Simulation summary

Compound  Space group  Theory  Result
Sc<sub>8</sub>CAs<sub>3</sub>S<sub>3</sub>  R-3m, #166  r²SCAN  states at the Fermi level per eV per atom of its element (Sc 3d) 0.87; states at the Fermi level per eV per atom of its element (C 2p) 0.031; states at the Fermi level per eV per atom of its element (As 4s) 0.004; states at the Fermi level per eV per atom of its element (As 4p) 0.093; states at the Fermi level per eV per atom of its element (S 3p) 0.060
Sr<sub>2</sub>ScAg<sub>3</sub>Sb<sub>4</sub>  P-4m2, #115  r2SCAN+rVV10  states at the Fermi level per eV per atom of its element (Sr 4d) 0.36; states at the Fermi level per eV per atom of its element (Sc 3d) 1.71; states at the Fermi level per eV per atom of its element (Ag 4d) 0.035; states at the Fermi level per eV per atom of its element (Sb 5s) 0.029; states at the Fermi level per eV per atom of its element (Sb 5p) 0.18
PdPtCu<sub>2</sub>  Fm-3m, #225  r²SCAN  states at the Fermi level per eV per atom of its element (Pd 4d) 1.01; states at the Fermi level per eV per atom of its element (Pt 5d) 1.29; states at the Fermi level per eV per atom of its element (Cu 3d) 0.64
HfMnFe<sub>4</sub>  F-43m, #216  r²SCAN  states at the Fermi level per eV per atom of its element (Hf 5d) 0.39; states at the Fermi level per eV per atom of its element (Mn 3d) 0.47; states at the Fermi level per eV per atom of its element (Fe 3d) 0.56
Co<sub>3</sub>GeSe<sub>5</sub>  P2/m, #10  r²SCAN  states at the Fermi level per eV per atom of its element (Co 3d) 0.40; states at the Fermi level per eV per atom of its element (Ge 4s) 0.031; states at the Fermi level per eV per atom of its element (Ge 4p) 0.10; states at the Fermi level per eV per atom of its element (Se 4p) 0.16
Ti<sub>4</sub>Ru<sub>3</sub>Pt  Pmmm, #47  r²SCAN  states at the Fermi level per eV per atom of its element (Ti 3d) 0.97; states at the Fermi level per eV per atom of its element (Ru 4d) 0.42; states at the Fermi level per eV per atom of its element (Pt 5d) 0.83
CaTi4Rh5  P4/mmm  r²SCAN  states at the Fermi level per eV per atom of its element (Ca 3d) 0.21; states at the Fermi level per eV per atom of its element (Ti 3d) 0.94; states at the Fermi level per eV per atom of its element (Rh 4d) 0.51
Sc<sub>3</sub>Ga<sub>4</sub>  Immm, #71  r²SCAN  states at the Fermi level per eV per atom of its element (Sc 3d) 0.79; states at the Fermi level per eV per atom of its element (Ga 4s) 0.015; states at the Fermi level per eV per atom of its element (Ga 4p) 0.20
ZrNiGa<sub>2</sub>  Cmcm, #63  r²SCAN  states at the Fermi level per eV per atom of its element (Zr 4d) 0.93; states at the Fermi level per eV per atom of its element (Ni 3d) 0.54; states at the Fermi level per eV per atom of its element (Ga 4s) 0.030; states at the Fermi level per eV per atom of its element (Ga 4p) 0.17
Cs2KCu2Cl6  C2/m  r2SCAN+U+rVV10  states at the Fermi level per eV per atom of its element (Cu 3d) 1.75; states at the Fermi level per eV per atom of its element (Cl 3p) 0.39
La<sub>2</sub>GeSe  P4/mmm, #123  r2SCAN+rVV10  states at the Fermi level per eV per atom of its element (La 5d) 0.22; states at the Fermi level per eV per atom of its element (La 4f) 0.047; states at the Fermi level per eV per atom of its element (Ge 4s) 0.003; states at the Fermi level per eV per atom of its element (Ge 4p) 0.34; states at the Fermi level per eV per atom of its element (Se 4p) 0.017
CaY<sub>3</sub>S<sub>4</sub>  I4/mmm, #139  r²SCAN  states at the Fermi level per eV per atom of its element (Ca 3d) 0.23; states at the Fermi level per eV per atom of its element (Y 4d) 0.70; states at the Fermi level per eV per atom of its element (S 3p) 0.058